DFT results

Formula  Space group  Functional  Bulk modulus B_0 [GPa]
Ni₃Sn₄  #12  revPBE  92